{"compound": "RbTaNb₂O₈", "space_group": "Cmcm", "method": "r²SCAN+rVV10", "formation energy from the elements [eV/atom]": -2.93}
{"compound": "MnRhPdGa", "space_group": "I-4m2", "method": "r2SCAN meta-GGA", "formation energy from the elements [eV/atom]": -0.65}
{"compound": "monoclinic tungsten trioxide", "space_group": "P2₁/c", "method": "r²SCAN+U", "formation energy from the elements [eV/atom]": -2.20, "experimental value": "formation enthalpy -842.7 kJ/mol (monoclinic, 298 K)"}
{"compound": "Sr3V2O8", "space_group": "R-3m", "method": "HSEsol", "formation energy from the elements [eV/atom]": -3.02}
{"compound": "KBaSr2CdAsS3", "space_group": "Pm", "method": "r2SCAN meta-GGA", "formation energy from the elements [eV/atom]": -1.76}
{"compound": "Tl₄TiS₄", "space_group": "P-43m", "method": "r²SCAN+rVV10", "formation energy from the elements [eV/atom]": -0.74}
{"compound": "CdAl₂GeAs₄", "space_group": "P-42m", "method": "r2SCAN meta-GGA", "formation energy from the elements [eV/atom]": -0.34}
{"compound": "elpasolite Cs₂KAlF₆", "method": "r2SCAN meta-GGA", "formation energy from the elements [eV/atom]": -3.46}
{"compound": "Zn₃W₃O₈", "space_group": "P2₁3", "method": "r2SCAN meta-GGA", "formation energy from the elements [eV/atom]": -1.77}
{"compound": "TlY2CuO4", "space_group": "P-3m1", "method": "HSEsol", "formation energy from the elements [eV/atom]": -2.51}
{"compound": "NaHf₆TaC₆Bi₂", "space_group": "P-3m1", "method": "r2SCAN meta-GGA", "formation energy from the elements [eV/atom]": -0.84}
{"compound": "MnZn₇In₁₆Sn₈Sb₃₁I", "space_group": "P1", "method": "r²SCAN+rVV10", "formation energy from the elements [eV/atom]": -0.12}